Simulation summary

We ran B2GP-PLYP-D3(BJ)//ωB97X-D3(BJ) on the gas-phase dissociative electron attachment e⁻ + As(NHMe)3 → As(NHMe)2 + NHMe⁻ (remark: not checked against measurements) and found that its thermochemical onset at 0 K is 2.38 eV.
When the gas-phase dissociative ionization e⁻ + TeH(NHtBu) → TeH⁺ + NHtBu + 2 e⁻ is calculated with r2SCAN-D4//ωB97X-D3(BJ) (remark: not checked against measurements), the thermochemical onset at 0 K is 10.81 eV.
We ran B2GP-PLYP-D3(BJ)//ωB97X-D3(BJ) on the gas-phase dissociative ionization e⁻ + NbF4(NEtMe) → NbF3(NEtMe)⁺ + F + 2 e⁻ (remark: not checked against measurements) and found that its thermochemical onset at 0 K is 12.02 eV.
We ran CCSD(T)//ωB97X-D3(BJ) on the gas-phase dissociative ionization e⁻ + SnMe(NMe2) → SnMe + NMe2⁺ (rearranged) + 2 e⁻ (remark: not checked against measurements) and found that its thermochemical onset at 0 K is 8.56 eV.
We ran PBE0-D3(BJ)//ωB97X-D3(BJ) on the gas-phase dissociative electron attachment e⁻ + Pt(MeCp)Me2(NH2) → Pt(MeCp)Me2 + NH2⁻ (remark: not checked against measurements) and found that its thermochemical onset at 0 K is 1.53 eV.
When the gas-phase dissociative ionization e⁻ + HfCl4(PH3) → HfCl4 + PH3⁺ + 2 e⁻ is calculated with CCSD(T)//ωB97X-D3(BJ) (remark: not checked against measurements), the thermochemical onset at 0 K is 10.21 eV.
When the gas-phase dissociative ionization e⁻ + InH2(NMe2) → InH2 + NMe2⁺ (rearranged) + 2 e⁻ is calculated with B2GP-PLYP-D3(BJ)//ωB97X-D3(BJ) (remark: not checked against measurements), the thermochemical onset at 0 K is 8.51 eV.
We ran PBE0-D3(BJ)//ωB97X-D3(BJ) on the gas-phase ion-pair formation e⁻ + Mg(NH2)(NHtBu) → Mg(NH2)⁻ + NHtBu⁺ (rearranged) + e⁻ (remark: not checked against measurements) and found that its thermochemical onset at 0 K is 7.07 eV.